the gas-phase reaction InH2Et → InHEt + H by a collision-limit estimate on PBE0-D3(BJ) (remark: not checked against measurements) → log10(k∞,max/s⁻¹) at 200 °C -14.8, log10(k∞,max/s⁻¹) at 300 °C -9.3, log10(k∞,max/s⁻¹) at 400 °C -5.4
Si0.5Ge0.5(100)-(2×1), with one H on each dimer atom, then modified (H replaced by F: 3.3 per nm²), recoil ejection of SiF from the surface, SiF with 3 Si-Ge bonds to the surface given 7.502 eV of translational energy straight out along the normal, its Si starting 1.52 Å under the highest atom, single run in a 1.22 nm² cell at 0 K by r²SCAN molecular dynamics → net restoring force F acting on the recoiling SiF at 107.8 fs 0.58 eV/Å, net restoring force F acting on the recoiling SiF at 134.8 fs 0.44 eV/Å, net restoring force F acting on the recoiling SiF at 166.3 fs 0.31 eV/Å